Calculated properties

Q: What does r²SCAN+D3(BJ) give for a sheet of TaSnS4 (C2/m, No. 12) (2-layer slab) (remark: doubtful)?
A: The workfunction is 5.74 eV.

Q: What does r2SCAN give for the (11-20) face of PbSnSe2 (R-3m, No. 166) (4.3 Å thick layer)?
A: The IP is 4.83 eV.

Q: What does PBEsol give for the neutral oxygen interstitial in InMnVF6 (P312, No. 149) (27-site supercell, all Δμ = 0 relative to the elemental phases)?
A: The formation energy is -2.51 eV.

Q: What does HSE06 give for a neutral sulfur-on-manganese antisite (6-fold site) in Y3Mn3S8 (R-3m, No. 166) (28 atoms/cell) (remark: not the ground state)?
A: The density of states N(E) averaged over approximately EF ± 0.4 eV is 0.056 states/eV per atom, the spin polarization P close to the Fermi level is 85.90 %, the cell spin magnetic moment is 25 μB and the maximum local spin moment is 4.515 μB.